Calculated properties

The (10-10) surface of Zn2Al7 [P-31m] (8.5 Å film) was studied in r2SCAN+D3(BJ), where its density of states within about 0.2 eV of the Fermi energy equals 0.301 states/eV per atom.